Simulation summary

r2SCAN gives a missing nitrogen atom with 2 added fluorine atoms near the Si(001)/Si2N2O interface (located in Si, interface 1 at a distance of 0.2 Å) (remark: one site in one model; not checked against measurements) an E_bind(2 F) referenced to free atoms, positive for binding, q = -1 for both initial and final states of 9.74 eV, a binding energy of 2 F atoms with respect to free atoms, positive for bound, Fermi level at the middle of the Si band gap of 10.88 eV and a binding energy of 2 F atoms with respect to free atoms, positive for bound, Fermi level at the Si conduction-band edge of 10.27 eV.
HSE06 predicts that a missing oxygen atom with 2 added fluorine atoms near the Si(001)/Si4O5N2 interface (d_int = 4.7 Å (in a-Si4O5N2, from interface #1)) (remark: one site in one model; the defect moves or rebonds away from this site; its rebonding leaves an atom further out short of a bond; its depth differs with its charge; not checked against measurements) has a binding energy relative to 2 atomic F (positive if bound), E_F = 0 at the Si VBM of 12.08 eV.